Computed values

PBEsol on HSE06 geometries predicts that F on N's site next to In on Ga's site in wurtzite GaN (P63mc) (charge +1, spin 1/2, about Cs symmetry, nucleus: F with 3 Ga at 2.06 to 2.10 Å, part of the defect, 2.56 Å from the atom with the most spin) (remark: this charge is never the stable one) has a site spin magnetisation (Voronoi-cell integration) of 0.131 electrons.